* ScIn3Si4O14 (space group R-3m): rSCAN (remark: doubtful: the cell and its end members may not have kept one structure) E_mix (ref. In2Si2O7 and Sc2Si2O7, both Fd-3m) 7.198 meV per atom